Computed values

lithium gallium oxide(110) surface [P4/mmm, no. 123], film 6.4 angstroms in thickness by DFT (PBE) -> mean distance to the nearest neighbour 1.931 Å, distance between the film's outermost nuclei 4.722 Å, shortest distance between two atoms 1.924 Å
Sn₄Si₄C₅Ge₃ [Pm, no. 6], neutral Ge antisite on the Si site (Ge_Si) (site 2 of 4), pure-element reservoirs, 32-atom supercell by DFT (PBEsol) -> defect formation energy 0.7 eV
Zn₂CaAs₂(112̄0) surface [P3̄m1, no. 164], film 4.2 angstroms in thickness by PBE+D3 -> computed band gap 1.5 eV
AlGa₂P₂As(010) surface [Cm, no. 8], film 3.9 angstroms in thickness by DFT (PBEsol) -> surface energy 0.7 J/m2
rutile germanium oxide(101) surface [P4₂/mnm, no. 136], film 12.1 angstroms in thickness by DFT (r2SCAN) -> surface energy 1.8 J/m2
Ga4AlAs5 [R3m] by DFT (PBE) -> volume 24 Å³/atom
cubic dicalcium silicide(111) surface, film 16.6 angstroms in thickness by DFT (PBE) (remark: doubtful: it includes the strain energy of another functional's geometry) -> surface energy 0.5 J/m2
B2 FeTi(110) surface, film 16.5 angstroms in thickness by DFT (r2SCAN) -> surface energy 2.9 J/m2
tetragonal strontium magnesium molybdate, neutral Sr antisite on the Mg site (Sr_Mg), supercell of 40 atoms by DFT (PBE) -> mean outward shift of the defect site's first shell of neighbours 0.173 Å, largest shift of a host atom 0.328 Å
Ag₂Au₃(001) surface [Immm, no. 71], film 14.3 angstroms in thickness by EAM (force field) -> surface energy 0.9 J/m2
TiSiGe [Fdd2, no. 43] by DFT (LDA) -> density of states within about 0.2 eV of the Fermi level 0.351 states/eV per atom
Ni3TeO6 [R3], Ga substituting for Ni (site 3 of 3), 1 in 12 by r²SCAN+rVV10 (remark: doubtful: the moment doesn't fit the electron count, so bands are partly filled on this k-mesh) -> net spin moment of the cell 5.519 μB, largest spin moment on one atom 1.632 μB
ZrSSe [P3̄m1, no. 164], free-standing 2D crystal, 4-layer stack by PBE+D3(BJ) -> mean distance to the nearest neighbour 2.600 Å, height between the outermost atoms 20.74 Å, mean spacing of the layers 5.921 Å
TaGaTe₄ [P2/m, no. 10] by PBE+rVV10L (remark: doubtful: it includes the strain energy of another functional's geometry) -> energy of formation -0.2 eV/atom
HfSSe [C2/m], sheet, 3 layers by DFT (LDA) (remark: doubtful: the gap is so narrow that the bands may be inverted) -> mean electron mass 0.30 m_e
α-titanium(0001) surface [P6₃/mmc, no. 194], film 11.5 angstroms in thickness by DFT (PBEsol) -> density of states within about 0.2 eV of the Fermi level 1.421 states/eV per atom
Ni₂PClBr₂ [Pmm2, no. 25], free-standing 2D crystal, 1L nanosheet by PET-OMat-S (machine-learned potential) (remark: doubtful: it includes the strain energy of another functional's geometry) -> energy of formation -0.4 eV/atom
Al₃Ga₂As₅ [R3m, no. 160] by PET-MAD-S 1.6+D3(BJ) (machine-learned potential) -> shear modulus (Hill average) 40.56 GPa, Young's modulus (Hill average) 101.7 GPa, elastic constant C11 131.6 GPa, elastic constant C12 42.01 GPa, elastic constant C13 33.46 GPa, elastic constant C33 140.3 GPa
SnSiO₄ [P2₁, no. 4] by revTPSS -> computed widest gap near the Fermi level 2.706 eV, computed gap between filled and empty levels 2.706 eV
CdAs(001) surface [Pbca, no. 61], film 12.2 angstroms in thickness by HSE06@PBE -> computed band gap 0.9 eV
Zn₄CdSe₅(100) surface [I4̄m2, no. 119], film 4.0 angstroms in thickness by DFT (LDA) -> surface energy 0.4 J/m2
BiSbSeTe₂ [P2/m, no. 10], free-standing 2D crystal, 1L nanosheet by DFT (r2SCAN) -> electron affinity 4.4 eV
CdPbI₄ [P2/m, no. 10], free-standing 2D crystal, 2-layer stack by PBE+D3(BJ) -> cleavage energy 0.2 J/m2
bismuth(III) telluride [R3̄m, no. 166], free-standing 2D crystal, 2-layer stack by r²SCAN+rVV10 -> electron affinity 4.4 eV; vs measured: Bi2Te3 (R-3m): electron affinity = 5.2 eV
Hf2ZrC3 [P-3m1], neutral Zr vacancy, 24-atom cell, from the pure elements by MACE-MPA-0 (machine-learned potential) -> defect formation energy 8.0 eV
CrTiC₂(112̄0) surface [R3̄m, no. 166], film 8.8 angstroms in thickness by optB86b-vdW (remark: doubtful: it includes the strain energy of another functional's geometry) -> surface energy 3.1 J/m2
hcp palladium(101̄0) surface [P6₃/mmc, no. 194], film 18.8 angstroms in thickness by SevenNet-l3i5 (machine-learned potential) -> surface energy 1.0 J/m2; vs measured: Pd (fcc, Fm-3m): mean surface energy = 2.1 J/m²
FePd [R-3m], (10-10) surface, 3.9 Å film by MEAM (force field) -> surface energy 1.9 J/m2
TiZrSr₂O₆ [I4/m, no. 87], O-site P (P_O) (6-fold site), substitution level 1/24 by DFT (PBEsol) -> substitution energy 7.6 eV
MoSSe [P3̄m1, no. 164], free-standing 2D crystal, 1L nanosheet by PBE0@PBE (remark: doubtful) -> electron affinity 3.7 eV
Cu2WS2Se2 [Fmm2] by PET-MAD-S 1.6+D3(BJ) (machine-learned potential) -> bulk modulus 30 GPa
lutetium tantalate [C2/m, no. 12] by DFT (PBE) (remark: doubtful) -> hole mass (harmonic mean over directions) 6.988 m_e